Computed values

Compound & System & Functional & Maximum I–Si bond distance in the adsorbate [angstrom] & Internal Si-H bond length of the adsorbate [angstrom] \\
\hline
SiH$_{2}$I$_{2}$ at the Si-terminated (111) surface of CoSi$_{2}$ precovered by 1.3 iPr-amd per nm² & 1.49 nm² cell, iPr-amd: N,N'-diisopropylacetamidinate & rev-vdW-DF2 & 2.48 & 1.49 \\